DFT results

A (100) slab of NiCu2Si (nickel copper silicide) [No. 119] (film 3.6 angstroms in thickness) was studied in HSE, where its calculated band gap equals 0.00 eV.
Ag12SiGeS2O16 [No. 119] was studied in r²SCAN, where its energy of mixing from Ag6SiSO8 and Ag6GeSO8 in the I41/amd structure equals 0.025 meV/atom.
Arsenic substituting for oxygen (As_O) in ilmenite CdSnO3 (substituted fraction x = 1/24) was studied in GGA-PBEsol, where its substitution energy equals 5.34 eV.
Sc5SiS4 [No. 87] was studied in GGA-PBEsol, where its elastic constant C33 equals 246.5 GPa, its elastic constant C44 equals 43.56 GPa, its highest zone-centre vibration of the computed cell equals 396.7 cm⁻¹, its Poisson's ratio (Hill average) equals 0.245, its longitudinal speed of sound in a polycrystal equals 7.175 km/s and its transverse speed of sound in a polycrystal equals 4.169 km/s.
A neutral missing copper atom (v_Cu) (next to 9 Cu and 4 Pt) in Pt-Ag-Cu compound PtAgCu3 [No. 107] (supercell of 45 atoms) was studied in HSE, where its density of states within about 0.4 eV of the Fermi level equals 0.250 states/eV per atom.
AlGa3AsSb3 [No. 8] was studied in r²SCAN, where its lattice constant a equals 7.369 Å, its lattice constant b equals 4.256 Å, its lattice constant c equals 14.04 Å, its density equals 5.100 g/cm³, its mean distance to the nearest neighbour equals 2.583 Å and its mean distance from Al to its 4 nearest neighbours equals 2.645 Å.
A substitutional zirconium atom (Zr_V) in V [No. 229] (substituted fraction x = 1/32) was studied in SevenNet-0 (machine-learned potential), where its substitution energy equals 1.44 eV.
the Zr-Al compound Zr2Al3 [No. 83] was studied in HSE12s, where its calculated band gap equals 0.00 eV.
Within r2SCAN+SOC, Cu7GaSi2 (copper gallium silicide) [No. 139] (remark: doubtful: it includes the strain energy of another functional's geometry) is found to have an energy of formation of -0.01 eV per atom.
Within r²SCAN, SrCuInSe3 [P21/m] (remark: doubtful) is found to have a hole mass (harmonic mean over directions) of 0.834 m_e.
Within SOGGA, P substituting for N in Zr3Zn3N [Fd-3m] (1 in 4) (remark: doubtful: the average over energy may be far from the value at the Fermi level itself, and can even change the other way) is found to have a density of states within about 0.4 eV of the Fermi level of 0.620 states/eV per atom.
Within r²SCAN, GaAlSe3 (gallium aluminum selenide) [No. 161] (remark: doubtful: it includes the strain energy of another functional's geometry) is found to have an energy of formation of -0.70 eV per atom.